| Compound | Symmetry | Case | Method | Result |
|---|---|---|---|---|
| hexagonal diamond Si | - | +4.5% biaxial strain in the (0001) plane, other dimensions held | MACE-MPA-0 (machine-learned potential) | lowest optical phonon frequency at Γ (imaginary shown as negative) 158.7 cm^-1 |
| CdSnO2 | P4mm | - | rev-vdW-DF2 | lowest optical phonon frequency at Γ (imaginary shown as negative) 111.5 cm^-1 |
| Mo1 O9 W2 | Cmmm, orthorhombic | - | GGA-PBEsol | lowest optical phonon frequency at Γ (imaginary shown as negative) -392.2 cm^-1 |
| Ge2 La1 Ni2 | I4/mmm, tetragonal | -1% uniaxial strain along [001] | PET-OMat-S (machine-learned potential) | lowest optical phonon frequency at Γ (imaginary shown as negative) 47.80 cm^-1 |
| Mg2 Pd1 | Fm$\bar{3}$m, cubic | - | PET-MAD-S 1.6 (machine-learned potential) | lowest optical phonon frequency at Γ (imaginary shown as negative) 181.4 cm^-1 |
| Ag1 Al2 Co1 | P4/mmm, tetragonal | -2% biaxial strain in the (001) plane | GGA-PBEsol | lowest optical phonon frequency at Γ (imaginary shown as negative) 85.55 cm^-1 |
| Ge1 O8 Si2 Zr1 | I$\bar{4}$, tetragonal | - | GGA-PBEsol | lowest optical phonon frequency at Γ (imaginary shown as negative) -70.38 cm^-1 |
| Re1 S1 Se1 | - | 2D sheet, on the lattice of WSSe | PET-OMat-S (machine-learned potential) | lowest optical phonon frequency at Γ (imaginary shown as negative) 160.8 cm^-1 |
| Hg1 Pd1 Si2 | Cmcm, orthorhombic | - | PET-OMat-S (machine-learned potential) | lowest optical phonon frequency at Γ (imaginary shown as negative) -54.19 cm^-1 |
| Ge1 S1 | - | 2D sheet, +2% biaxial strain in its plane | GGA-PBE | lowest optical phonon frequency at Γ (imaginary shown as negative) 89.65 cm^-1 |
| Cl2 K1 Rb1 | P4/mmm, tetragonal | - | r²SCAN | lowest optical phonon frequency at Γ (imaginary shown as negative) 46.93 cm^-1; average high-frequency dielectric constant 2.242; long-wavelength refractive index n$_∞$ averaged over polarisation directions 1.497; birefringence (n$_e$ − n$_o$) 0.000 |
| As2 In3 P1 | P3m1, trigonal | - | GGA-PBE | lowest optical phonon frequency at Γ (imaginary shown as negative) 37.81 cm^-1 |
| Mo1 S2 | - | 2D sheet, +4% biaxial strain in its plane | non-SCC DFTB+LJ (tight binding) | lowest optical phonon frequency at Γ (imaginary shown as negative) 474.2 cm^-1 |
| O6 Pb2 Sn1 Ti1 | I4mm, tetragonal | - | MACE-MPA-0 (machine-learned potential) | lowest optical phonon frequency at Γ (imaginary shown as negative) 31.24 cm^-1 |
| Mo1 O9 Se2 | Cmmm, orthorhombic | - | PET-OMat-S (machine-learned potential) | lowest optical phonon frequency at Γ (imaginary shown as negative) -239.2 cm^-1 |
| Na1 Sb2 Se4 Tl1 | C2/m, monoclinic | +2% uniaxial strain along [001], other dimensions held | SevenNet-0 (machine-learned potential) | lowest optical phonon frequency at Γ (imaginary shown as negative) 25.51 cm^-1 |